BaV₂Sb₂ [I4/mmm, tetragonal]; DFT-r2SCAN; E_f: -0.55 eV/atom
La₄NiSb₅ [P6₃/mmc, hexagonal]; r2SCAN+rVV10; E_f: -1.05 eV/atom
BaZrF₆ [Fm3̄m, cubic]; DFT-r2SCAN; E_f: -4.09 eV/atom
Ni₂TiSiO₆ [Pm, monoclinic]; r2SCAN+U; E_f: -2.40 eV/atom
Fe₂TiO₅ [C2, monoclinic]; r2SCAN+U; E_f: -2.24 eV/atom; vs observed: Fe2TiO5 (pseudobrookite, Cmcm): formation enthalpy -1753.5 kJ/mol, or -2.2717 eV/atom (298 K)
Hf₃WN₆ [Pcca, orthorhombic]; DFT-r2SCAN; E_f: -1.46 eV/atom
ordered In₀.₈Al₀.₂P [I4̄, tetragonal]; DFT-r2SCAN; E_f: -0.45 eV/atom
Y₂MnBBi [C2/m, monoclinic]; r2SCAN+rVV10; E_f: -0.58 eV/atom
Ga₂AlSbTe₆ [P1, triclinic]; r2SCAN+rVV10; E_f: -0.34 eV/atom
ZrNb₂Fe₄Co [R3m, rhombohedral]; DFT-r2SCAN; E_f: -0.06 eV/atom
CaLuCo₂C₂ [P4̄m2, tetragonal]; DFT-r2SCAN; E_f: -0.17 eV/atom
Bi₂IrTe₅ [P2/m, monoclinic]; r2SCAN+rVV10; E_f: -0.23 eV/atom